DFT results

With DFT (r2SCAN), we obtain for a fluorine substitutional on nitrogen (FN) in cubic copper(I) nitride (1 of 8 replaced) (remark: doubtful: two programs disagree under PBEsol) a substitution energy E_sub of -1.81 eV.
Calculations on a thallium substitutional on indium (TlIn) (5-fold site) in Ca-Au-In compound CaAu2In2 (P-1) (1 of 12 replaced) with r²SCAN+SOC (remark: doubtful: it includes the strain energy of another functional's geometry) yield a substitution energy E_sub of 0.59 eV.
With r²SCAN+SOC, we obtain for Lu substituting for Sc (14-fold site) in Sc2Pd (Fd-3m) (1 in 16) a substitution energy E_sub of 0.01 eV.
With DFT (r2SCAN), we obtain for a strontium substitutional on lanthanum (SrLa) in cesium lanthanum iodide (Cs3LaI6) (P4_2/m) (1 of 4 replaced) a substitution energy E_sub of 2.33 eV.